When a lattice Si atom given an initial recoil energy in silicon carbide (P63mc, no. 186) (4H polytype, PKA on one of the inequivalent sites with 4 C nearest neighbors, 192-atom supercell at 0 K, recoil along [0.71 0.07 -0.78 1], 22° from the direction to a bonded neighbor, impact parameter 0.7 Å with the C atom 1.8 Å ahead, single trajectory at a PKA energy of 67.5 eV) is calculated with r2SCAN molecular dynamics, the potential energy over the perfect crystal's (at 36.79 fs) is 45.11 eV, the potential energy over the perfect crystal's (at 55.82 fs) is 49.93 eV, the potential energy over the perfect crystal's (at 82.1 fs) is 46.60 eV, the potential energy over the perfect crystal's (at 123.38 fs) is 44.61 eV, the potential energy over the perfect crystal's (at 183.56 fs) is 42.65 eV and the potential energy over the perfect crystal's (at 277.49 fs) is 38.77 eV. We ran PBEsol on r2SCAN geometries on a lattice Al atom given an initial recoil energy in aluminum oxide (corundum lattice, primary knock-on atom with 6 bonds to O, 190-atom simulation cell at 0 K, initial velocity along [0.05 0.95 -1 -0.04], 38° off the direction of a bond partner, impact parameter 0.8 Å for the O atom 4.3 Å ahead, one run at a recoil energy of 17.2 eV) (remark: not checked against measurements) and found that its potential energy over the perfect crystal's (at the trajectory's highest frame) is 11.79 eV. We ran HSE06 on r2SCAN geometries on a lattice N atom given an initial recoil energy in aluminum nitride (P63mc, no. 186) (B4 (wurtzite) structure, knock-on atom with 4 bonds to Al, 192-atom box at 0 K, impulse tilted about 3° from one bond and directed towards its other end, 3° from aiming at a first neighbour, at 71° to the c axis, Al atom at forward distance 1.9 Å and lateral offset 0.1 Å, one simulation with 39.1 eV initial kinetic energy) (remark: not checked against measurements) and found that its potential energy over the perfect crystal's (at the trajectory's highest frame) is 28.50 eV. When a lattice Mg atom given an initial recoil energy in magnesium oxide (Fm-3m, no. 225) (individual trajectory, 184-atom cell, T = 0 K, struck atom bound to 6 O atoms and given 56.3 eV of kinetic energy, directed about 3° from [211] and 37° from the direction of a bonding partner, O atom 3.5 Å forward along the recoil axis at a lateral offset of 1.1 Å) is calculated with r2SCAN molecular dynamics, the potential energy over the perfect crystal's (at 33.93 fs) is 33.15 eV, the potential energy over the perfect crystal's (at 51.24 fs) is 38.66 eV, the potential energy over the perfect crystal's (at 76.84 fs) is 39.36 eV, the potential energy over the perfect crystal's (at 116.6 fs) is 34.75 eV, the potential energy over the perfect crystal's (at 171.35 fs) is 32.75 eV and the potential energy over the perfect crystal's (at 257.59 fs) is 23.87 eV. When a lattice Si atom given an initial recoil energy in silicon (Fd-3m, no. 227) (individual trajectory, 144-atom cell, T = 0 K, struck atom bound to 4 Si atoms and given 10.9 eV of kinetic energy, directed about 3° from [-1-1-1] and 69° from the direction of a bonding partner, Si atom 4.0 Å forward along the recoil axis at a lateral offset of 2.0 Å) is calculated with r2SCAN molecular dynamics, the potential energy over the perfect crystal's (at 37.09 fs) is 7.29 eV, the potential energy over the perfect crystal's (at 57.81 fs) is 8.89 eV and the potential energy over the perfect crystal's (at 85.08 fs) is 9.65 eV. When a lattice O atom given an initial recoil energy in hafnia (monoclinic baddeleyite, a < b < c, β = 99°, PKA coordinated by 4 Hf, 192-atom supercell at 0 K, recoil direction about 3° from [001] and 50° from the direction to a bonded neighbor, impact parameter 0.2 Å to the O atom 2.6 Å ahead, single trajectory at a PKA energy of 20.6 eV) is calculated with r2SCAN molecular dynamics (remark: may be off, as a trajectory didn't conserve energy well), the potential energy over the perfect crystal's (at 314.03 fs) is 13.70 eV, the potential energy over the perfect crystal's (at 467.78 fs) is 12.19 eV and the potential energy over the perfect crystal's (at 704.02 fs) is 8.80 eV. When a lattice O atom given an initial recoil energy in silica (α-quartz type, PKA coordinated by 2 Si, 180-atom supercell, 0 K, recoil direction [-0.78 1 -0.22 -0.16], 89° from the direction to a bonded neighbor, impact parameter 0.8 Å with the O atom 3.5 Å ahead, PKA energy 13.1 eV, single trajectory) is calculated with r2SCAN molecular dynamics, the potential energy over the perfect crystal's (at 28.66 fs) is 10.86 eV, the potential energy over the perfect crystal's (at 42.33 fs) is 10.73 eV, the potential energy over the perfect crystal's (at 64.83 fs) is 11.15 eV, the potential energy over the perfect crystal's (at 94.82 fs) is 10.32 eV, the potential energy over the perfect crystal's (at 139.79 fs) is 10.08 eV and the potential energy over the perfect crystal's (at 211.04 fs) is 9.47 eV. We ran r2SCAN molecular dynamics on a lattice As atom given an initial recoil energy in gallium arsenide (F-43m, no. 216) (individual trajectory, 144-atom cell, T = 0 K, struck atom bound to 4 Ga atoms and given 13.1 eV of kinetic energy, directed about 3° from [100] and 52° from the direction of a bonding partner, Ga atom 4.3 Å forward along the recoil axis at a lateral offset of 1.9 Å) and found that its potential energy over the perfect crystal's (at 62.1 fs) is 8.44 eV, its potential energy over the perfect crystal's (at 92.14 fs) is 10.32 eV, its potential energy over the perfect crystal's (at 137.14 fs) is 10.84 eV, its potential energy over the perfect crystal's (at 204.64 fs) is 11.01 eV, its potential energy over the perfect crystal's (at 302.14 fs) is 10.00 eV and its potential energy over the perfect crystal's (at 452.14 fs) is 10.10 eV.